Computed values

Crystal & Space group & Case & Functional & Remark & Result \\
\hline
ZnAl$_{2}$O$_{4}$ spinel & - & zirconium substitutional on zinc (ZrZn), substituted fraction x = 1/8 & r2SCAN+rVV10 & doubtful: the moment doesn't fit the electron count, so bands are partly filled on this k-mesh & total magnetization of the cell 1.838 μ_B; highest spin magnetic moment among all atomic sites 0.780 μ_B \\
Ag$_{2}$Cu$_{3}$Al$_{8}$ & Cmmm & neutral silver antisite on the copper site (AgCu) (14-fold site), supercell size: 26 atoms, reference: pure elements & r2SCAN+rVV10 & - & defect formation enthalpy ΔH$_{f}$ 0.81 eV \\